Ag2TiWO6 in R3 / PBEsol (remark: doubtful) / electron effective mass: 1.36 electron masses
antifluorite dimagnesium germanide / LDA / electron effective mass: 0.22 electron masses; vs measured: electron mass = 0.18 m_e (CaF2 type, lowest conduction subband at X)
KSbS2 in C2/c, +2.25% shear deformation between [001] and [010] / PBEsol / electron effective mass: 0.45 electron masses
Li2CdSiTe4 in I-4, +2.25% shear deformation between [100] and [001] / PW91 (remark: doubtful) / electron effective mass: 0.60 electron masses
tetragonal SrZrO3 in I4/mcm, +0.8% uniaxial strain along [001] / BLYP / electron effective mass: 0.71 electron masses
beta-quartz silicon(IV) oxide / PBEsol / electron effective mass: 0.53 electron masses; vs measured: SiO2 (amorphous): electron mass = 0.5 m_e (film, tunnelling effective mass, thermally grown thin oxide, Fowler-Nordheim tunnelling)
In2MoO6 in P-31m / vdW-DF-C09 (remark: doubtful) / electron effective mass: 1.06 electron masses
CdMgGa4O8 in F-43m, +2% biaxial strain in the (001) plane / PBEsol / electron effective mass: 0.23 electron masses
Cd2Zn2Se2TeS in P3 / PBE+D3(BJ) / electron effective mass: 0.09 electron masses
In3ClBr2 in P-6m2 / r²SCAN (remark: doubtful) / electron effective mass: 0.43 electron masses
GeSi3C4 in Cm / PBEsol / electron effective mass: 0.36 electron masses
TiSiO4 in R3m / PBE (remark: doubtful) / electron effective mass: 3.45 electron masses
WMo3S4Se4 in Pm, ε_biax = +2% in the (001) plane / GFN1-xTB (tight binding) (remark: doubtful: it relaxed to a cell whose proportions differ from the given one's by over 8%) / electron effective mass: 0.83 electron masses
In2SeS in P-6m2 / PBE+D3(BJ) (remark: doubtful: the differences between the cells may be largely numerical noise or rounding) / electron effective mass: 0.10 electron masses
Sr3CdF8 in Pm-3m / PBEsol / electron effective mass: 0.58 electron masses
cesium cadmium tribromide (CsCdBr3) in Pm-3m, same cell size and shape as CsPbBr3 / PBEsol+D3 (remark: doubtful: the gap is so narrow that the bands may be inverted) / electron effective mass: 0.12 electron masses
SrSc2B2O7 in R32 / r²SCAN+rVV10 / electron effective mass: 0.61 electron masses
YScGa2N4 in R3m / optB88-vdW / electron effective mass: 0.32 electron masses
MgCdZn2O4 in P3m1, ε_biax = -0.5% in the (0001) plane / LDA / electron effective mass: 0.11 electron masses
InBN2 in P3m1 / PBE+SOC / electron effective mass: 0.18 electron masses
Pb3SnTi2O9 in P4/mmm / PBE / electron effective mass: 0.74 electron masses
Ta3NbO10 in Cm, -1.5% biaxial strain in the (100) plane / PBEsol / electron effective mass: 0.76 electron masses
Ba2ZrTiO6 in P4/mmm / PBEsol / electron effective mass: 0.62 electron masses
Ge2SSe in R-3m / TASK (remark: doubtful: the gap is so narrow that the bands may be inverted) / electron effective mass: 0.12 electron masses
HfSnO4 in R-3m / PBEsol / electron effective mass: 0.35 electron masses
YScAlN3 in Cm, ε_[010] = +1%, uniaxial / LDA (remark: doubtful: the gap is so narrow that the bands may be inverted) / electron effective mass: 0.29 electron masses
Li2TaNbO6 in R3, at 1.5 GPa / LDA (remark: doubtful) / electron effective mass: 1.15 electron masses
LiBiWO6 in Imma / r²SCAN / electron effective mass: 0.76 electron masses
Sn2BiNbO6 in Amm2 / AM05 / electron effective mass: 0.57 electron masses
Ta3VO10 in Pm, same cell size and shape as Ta3NbO10 / r²SCAN+D3(BJ) (remark: doubtful) / electron effective mass: 2.82 electron masses
Sr2ZrSnO6 in C2/m / LDA / electron effective mass: 0.49 electron masses
ZrPCl in P-4m2, 2 GPa / TPSS / electron effective mass: 0.23 electron masses